First-principles data

Al1 Ba1 Pt4 [F-43m]
functional: PET-OMat-S (machine-learned potential)
average volume per atom: 19.7 Å3/atom

CuVO3 [Cmcm]
functional: LDA
average volume per atom: 13.3 Å3/atom